Formula & Space group & Case & Method & Remark & Result \\
\hline
BN & F$\bar{4}$3m & V$_{B}$–H$_{i}$ & r2SCAN & v_B(-3) may not be converged & binding energy for V$_{B}^{-3}$ + H$_{i}^{+1}$ -> (V$_{B}$–H$_{i}$)$^{-2}$ (positive = bound) 7.26 eV \\
alpha-Al$_2$O$_3$ & - & C$_{O}$–Zr$_{Al}$ & PBE0 & C_O–Zr_Al(-3) has rearranged away from the named sites; the host may rearrange around C_O–Zr_Al(-3) & binding energy for C$_{O}^{-2}$ + Zr$_{Al}^{-1}$ -> (C$_{O}$–Zr$_{Al}$)$^{-3}$ (positive = bound) 0.09 eV \\
wurtzite GaN & P63mc & Cd on Ga's site next to a vacancy of Ga & HSE06 & Cd_Ga–v_Ga can rearrange into a lower defect & binding energy for Cd$_{Ga}^{-1}$ + V$_{Ga}^{-1}$ -> (Cd$_{Ga}$–V$_{Ga}$)$^{-2}$ (positive = bound) -0.22 eV; binding energy for Cd$_{Ga}^{-1}$ + V$_{Ga}^{-2}$ -> (Cd$_{Ga}$–V$_{Ga}$)$^{-3}$ (positive = bound) -0.54 eV \\
monoclinic HfO$_2$ & - & W$_{Hf}$–V$_{Hf}$ & PBE0 & the host may rearrange around W_Hf–v_Hf(+1); W_Hf–v_Hf can rearrange into a lower defect; the host may rearrange around v_Hf(-1) & binding energy for W$_{Hf}^{+2}$ + V$_{Hf}^{-1}$ -> (W$_{Hf}$–V$_{Hf}$)$^{+1}$ (positive = bound) 0.93 eV \\